With r2SCAN+rVV10, we obtain for AlSiTe₃ (P-31m, No. 162) a net magnetic moment μ of 0.00 μB per atom.
Calculations on Ag₂ZnZr₂F₁₄ (C2/m, No. 12) with DFT-r2SCAN yield a net magnetic moment μ of 0.00 μB per atom.
Calculations on NaNbS3 (R-3) with r2SCAN+rVV10 yield a net magnetic moment μ of 0.00 μB per atom.
Calculations on Ba₂InSbSe₅ (Cmc2₁, No. 36) with r2SCAN+rVV10 yield a net magnetic moment μ of 0.00 μB per atom.
Calculations on Na₂CrF₄ (P2₁/c, No. 14) with DFT-r2SCAN (remark: the magnetic order is undecided) yield a net magnetic moment μ of 0.57 μB per atom.
Calculations on Gd₂ZnTe₄ (Fd-3m, No. 227) with DFT-r2SCAN (remark: the magnetic order is undecided) yield a net magnetic moment μ of 0.00 μB per atom.
Calculations on Cs₂RuRhH₆ (P-3m1, No. 164) with DFT-r2SCAN yield a net magnetic moment μ of 0.00 μB per atom.
With DFT-r2SCAN, we obtain for Mn₂AlTi₃O₈ (R-3m, No. 166) a net magnetic moment μ of 0.50 μB per atom.
Calculations on Ca₂Pt₉B₅ (Cm, No. 8) with DFT-r2SCAN yield a net magnetic moment μ of 0.00 μB per atom.
Calculations on NiPdP (P-62m) with DFT-r2SCAN yield a net magnetic moment μ of 0.00 μB per atom.
With r2SCAN+rVV10, we obtain for Al3PS3 (Pc) a net magnetic moment μ of 0.00 μB per atom.
Calculations on MgBe₄SiP₂ (R-3m, No. 166) with DFT-r2SCAN yield a net magnetic moment μ of 0.00 μB per atom.